Calculated properties

According to HSE06, regular Hf–O bond near the interface between amorphous InGa$_3$Zn$_2$O$_8$ and amorphous HfO$_2$ on top of it (1.6 Å into the amorphous HfO2 from interface 2, total charge 0, reaction: Hf-O + HF → Hf-F + H-O) (remark: one path at one site in one model; not checked against measurements) has a final-state energy on the reaction path, measured from the unreacted neutral site and isolated HF of -0.21 eV.

According to RPBE, regular Si–O bond near the interface between amorphous SiO$_2$ and amorphous HfO$_2$ on top of it (1.3 Å into the amorphous SiO2 from interface 1, total charge 0, reaction: Si-O + HF → Si-F + H-O) (remark: one path at one site in one model; an end point may not be fully relaxed; not checked against measurements) has a final-state energy on the reaction path, measured from the unreacted neutral site and isolated HF of 1.88 eV.

According to r2SCAN, regular In–O bond near the interface between amorphous InGaZnO$_4$ and amorphous Al$_2$O$_3$ on top of it (3.3 Å into the amorphous InGaZnO4 from interface 2, total charge 0, reaction: In-O + HF → In-F + H-O) (remark: one path at one site in one model; not checked against measurements) has a final-state energy on the reaction path, measured from the unreacted neutral site and isolated HF of -0.85 eV.

At the r2SCAN+rVV10 level, regular Zn–O bond near the interface between amorphous InGaZn$_4$O$_7$ and amorphous Al$_2$O$_3$ on top of it (0.2 Å into the amorphous Al2O3 from interface 1, total charge 0, reaction: among the atoms of Zn-O + HF, a step that breaks Zn-O, O-H, O-Al, Al-O, Al-O, Al-O, Al-O and F-H and forms Ga-O, O-Al, O-Al, O-Al, Al-O, Al-F, Al-O, Al-O, Al-O, Al-F, Al-O and O-H) (remark: one path at one site in one model; an end point may not be fully relaxed; the products have a lower arrangement; not checked against measurements) shows a final-state energy on the reaction path, measured from the unreacted neutral site and isolated HF of -0.49 eV.